First-principles data

crystal & system & functional & remark & E_removal (easiest site found, any ligands from the surface) [eV] \\
\hline
Si(110) with a full top-site H termination (one H per top Si atom) after adsorbing 4.8 HF per nm² & removal of one surface atom as SiF2(g), 1.25 nm^2 surface supercell & r2SCAN+rVV10 & not checked against measurements; a rebuilt layer, which a real surface needn't reach; an upper bound & 2.21 \\